DFT results

Within rev-vdW-DF2, the reaction Ti(CH3)Cl3* → Ti(CH2)Cl3* + H* on Al-terminated γ-TiAl(110) precovered with 8.8 H per nm² (1.37 nm² cell) (remark: this method missed its lab check on clean surfaces' barriers) is found to have an activation barrier relative to the adsorbed reactant of 1.29 eV, an apparent activation barrier, referenced to the gas-phase reactant of -1.13 eV and a coverage-induced shift of the transition-state energy from its clean-surface value, both relative to the gas phase of -0.19 eV.

Within r2SCAN+rVV10//rev-vdW-DF2, the elementary step Hf(NH2)I3* → Hf(NH)I3* + H* at the Hf/N-terminated (100) surface of HfN (remark: this method puts whole depositions too far uphill) is found to have a ΔE_rxn (species adsorbed separately) of -0.50 eV.